Simulation summary

α-quartz O2Si, O–O complex (O_i–O_i), charge -1, spin 1/2, about C1 symmetry, nucleus: O with 2 Si at 1.60 to 1.61 Å, 2.63 Å from the atom with the most spin by PBEsol on HSE06 geometries → isotropic hyperfine parameter a for ¹⁷O -5.52 MHz, A_dip(¹⁷O) (A∥ = A_iso + 2A_dip) -1.73 MHz, oxygen-17 quadrupole coupling constant (QCC) -5.43 MHz, Voronoi spin population of the atom 0.009 electrons
hafnium oxide HfO2 (Pca2_1), N-on-O substitution, charge +2, spin 1/2, on the O site with 3 Hf at a mean 2.10 Å, about C1 symmetry, nucleus: O with 4 Hf at 2.13 to 2.28 Å, 2.49 Å from the atom with the most spin by PBEsol on HSE06 geometries (remark: the electron may be partly the host's own) → isotropic hyperfine parameter a for ¹⁷O -5.17 MHz, A_dip(¹⁷O) (A∥ = A_iso + 2A_dip) -3.14 MHz, oxygen-17 quadrupole coupling constant (QCC) -1.40 MHz, Voronoi spin population of the atom 0.018 electrons